crystal, system, functional, result
Ru(acac)2(CO) adsorbed on Ru(0001), acac: acetylacetonate, rev-vdW-DF2, longest C-O bond length within the adsorbate 1.34 Å; C-H bond length within the adsorbate 1.19 Å; Ru-C bond length within the adsorbate 2.04 Å
SiClOC(CH3)(CHC(CH3)(O)) adsorbed on Co/Si-terminated CoSi2(110), -, rev-vdW-DF2, longest C-O bond length within the adsorbate 1.45 Å; O-Si bond length within the adsorbate 1.66 Å; Si-Cl bond length within the adsorbate 2.07 Å
Sc(CH3C(O)CHC(CH2)O) adsorbed on Sc/Si-terminated ScSi(010) (axes c < a < b), -, rev-vdW-DF2, longest C-O bond length within the adsorbate 1.43 Å
Ir(CH3CH(CH2)CH3)(CO)3 surface species on the Al/Ir-terminated (110) facet of IrAl, -, rev-vdW-DF2, longest C-O bond length within the adsorbate 1.18 Å
Ti(CH3CH(CH3)OH)(CH3CH(CH3)O)N adsorbed on N/Ti-terminated TiN(100), -, rev-vdW-DF2, longest C-O bond length within the adsorbate 1.47 Å; Ti-N bond length within the adsorbate 1.74 Å
Ni(CH3N(CH3)CH2C(CH3)O)(dmap) adsorbed on Si-terminated NiSi2(111), dmap: 1-dimethylamino-2-propoxide, rev-vdW-DF2, longest C-O bond length within the adsorbate 1.43 Å; Ni-N bond length within the adsorbate 2.08 Å; longest C-N bond length within the adsorbate 1.51 Å; Ni-O bond length within the adsorbate 1.92 Å